formula	space group	functional	result
one-dimensional long-period superstructure PdCu3	P4/mmm, no. 123	r²SCAN	worst-axis resistivity scaling figure of merit ρ_0 × λ 15.3 ×10⁻¹⁶ Ω m²
Sc6CoBi2	P-62m, no. 189	r²SCAN	size of the spin moment per cobalt atom with spin-orbit interaction included 1.10 Bohr magnetons; total spin moment (SOC included) 3.30 μB per formula unit
C2H18F6N8O2Si	P-1	r²SCAN+rVV10	number of electrons in occupied 3p states per Si atom 0.6; occupied Si 3p band center relative to the valence band maximum -6.13 eV; number of electrons in occupied 2p states per C atom 1.8; occupied C 2p band center relative to the valence band maximum -6.04 eV; number of electrons in occupied 2p states per O atom 5.0; occupied O 2p band center relative to the valence band maximum -3.63 eV
Tl3NiMn2Cl9	P-3m1, no. 164	r²SCAN+U	number of electrons in occupied 6s states per Tl atom 2.0; occupied Tl 6s band center relative to the valence band maximum -2.79 eV; number of electrons in occupied 6p states per Tl atom 0.7; number of electrons in occupied 3d states per Ni atom 8.3; occupied Ni 3d band center relative to the valence band maximum -3.12 eV; number of electrons in occupied 3d states per Mn atom 5.2
Na3Eu3AlP4	P6_3mc, no. 186	HSE06	calculated minimum direct band gap 0.88 eV
Mg5RhAu4	P4/mmm, no. 123	r²SCAN	rhodium electric field gradient (V_zz) 2.29 ×10²¹ V/m²; Rh quadrupolar asymmetry parameter η_Q 0.00
Na3Sr3SbAs2	P-62m, no. 189	r²SCAN+rVV10	Bader partial charge averaged over Na sites 0.77 e; Bader partial charge averaged over Sr sites 1.38 e; Bader partial charge averaged over Sb sites -2.17 e; Bader partial charge averaged over As sites -2.13 e
Fe2V3P6O24Te	P1, no. 1	r²SCAN+U shifted to the HSE06 gap	index of refraction at 55° to the a-axis for a wavelength of 589 nm 1.58; index of refraction at 589 nm for light polarized 62° from the c-axis 1.72; refractive index at 589 nm for light polarized at 26° to b 1.91